{"compound": "bare Mo(110) versus β-Si3N4(0001) with 6.0 Cl and 6.0 NH per nm²", "system": "initial uptake of MoCl5 with no inhibitor, precursor at 10 Pa", "method": "transition-state theory on optB88-vdW//r2SCAN+rVV10 (no better than guessing on published processes)", "remark": "r2SCAN+rVV10 missed its lab check on sticking probabilities; first steps on ideal surfaces, not a film's selectivity; this approach missed its lab check on selectivity; uptake on Mo(110) may be too high", "log10 of the uptake rate on Mo(110) over that on chlorinated Si3N4 (250 °C)": 17.5, "log10 of the uptake rate on Mo(110) over that on chlorinated Si3N4 (400 °C)": 14.7}